We ran DFT-PBEsol on In_Al in Ag8Al4Y in #12 (1/8 substitution) and found that its density of states within about 0.4 eV of the Fermi level is 0.342 states/eV per atom.

When BaPPd in #198 is calculated with r2SCAN-L, the density of states within about 0.4 eV of the Fermi level is 0.441 states/eV per atom.

We ran DFT-PBEsol on Fe4PtPd in P2/m (remark: doubtful) and found that its density of states within about 0.4 eV of the Fermi level is 0.974 states/eV per atom.

We ran DFT-PBEsol on neutral C_i in Ga2NiRhSr in #119 (25-atom supercell) and found that its density of states within about 0.4 eV of the Fermi level is 0.466 states/eV per atom.

We ran r2SCAN+SOC on Ag3ScZn8 in #156 and found that its density of states within about 0.4 eV of the Fermi level is 0.336 states/eV per atom.

When Au_Pd in CoPdScZn in #216 (1/8 substitution) is calculated with DFT-PBEsol, the density of states within about 0.4 eV of the Fermi level is 0.540 states/eV per atom, the spin polarisation near the Fermi level is 1.40 %, the net spin moment of the cell is 0.516 μB and the largest spin moment on one atom is 0.424 μB.

We ran SCAN+rVV10 on neutral Te_Si (site 1 of 2) in La5Si2Te in #69 (32-atom supercell) and found that its density of states within about 0.4 eV of the Fermi level is 1.074 states/eV per atom.

When Sn_Sb in Au3Sb2 in #72 (1/12 substitution) is calculated with DFT-r2SCAN, the density of states within about 0.4 eV of the Fermi level is 0.387 states/eV per atom.

We ran DFT-HSE06 on neutral V_La in BaCaLa in #129 (24-atom supercell) and found that its density of states within about 0.4 eV of the Fermi level is 1.145 states/eV per atom.

When neutral Ag_Al in Ag2AlCa5 in #69 (32-atom supercell) is calculated with DFT-r2SCAN, the density of states within about 0.4 eV of the Fermi level is 0.629 states/eV per atom.

When Pb_Au in Au2Nb3 in #139 (1/10 substitution) is calculated with HISS, the density of states within about 0.4 eV of the Fermi level is 0.418 states/eV per atom.

We ran DFT (LDA) on neutral V_Se (site 4 of 6) in Pt4SSe6Te in #8 (24-atom supercell) and found that its density of states within about 0.4 eV of the Fermi level is 0.311 states/eV per atom.

When C4Nb3Ta in #221 is calculated with DFT-PBEsol, the density of states within about 0.4 eV of the Fermi level is 0.349 states/eV per atom.

We ran rMS-RPBEl on MoO8Tl2W in #71 and found that its density of states within about 0.4 eV of the Fermi level is 0.297 states/eV per atom.

When NbSeSi in #129 is calculated with r2SCAN+D3(BJ)-ATM, the density of states within about 0.4 eV of the Fermi level is 0.383 states/eV per atom.

When Mg_Pt in BPt2 in #194 (1/16 substitution) is calculated with AM05, the density of states within about 0.4 eV of the Fermi level is 0.424 states/eV per atom.